DFT results

1. Ge–O bond cleavage in GeCl(OH)<sub>2</sub>-OGeH<sub>3</sub> (a cluster model of GeO<sub>2</sub>) by HF in aqueous solution, explicit solvation by 3 further H2O, 1 mol dm⁻³ etchant, by an associative mechanism: ωB97M-V/SMD//B3LYP-D4 (remark: this method missed its lab check; the change with temperature is unreliable) ΔG‡ at 80 °C (maximum rise in G from the reactants or any prior minimum) 43.3 kJ/mol, log10 of the pseudo-first-order Eyring rate constant per bond in s⁻¹ at 80 °C and 1 mol/L etchant 6.5
2. Sc-substituted wurtzite AlN (25% cation-site substitution), (0001) film, -3% biaxial strain, one Al<sub>36</sub>Sc<sub>12</sub>N<sub>48</sub> SQS, lowest-barrier unconstrained switching path found, 48 f.u.: HSE06 on r²SCAN+rVV10 geometries (remark: not checked against measurements) switching barrier E<sub>b</sub> 80.4 meV per formula unit